Simulation summary

Q: What does rev-vdW-DF2 give for Al(dmap)I2 adsorbed on Al/Ni-terminated NiAl(110) (dmap: 1-dimethylamino-2-propoxide) (remark: a bond is so stretched that an adsorbate may be little more than its pieces; some starts fell apart, so it may be short-lived)?
A: The closest Al(ads)–Ni(surf) contact is 2.35 Å, the shortest adsorbate-surface Al-Al bond length is 2.79 Å, the closest O(ads)–Al(surf) contact is 1.98 Å, the closest N(ads)–Al(surf) contact is 2.32 Å, the closest I(ads)–Ni(surf) contact is 2.66 Å and the closest I(ads)–Al(surf) contact is 2.90 Å.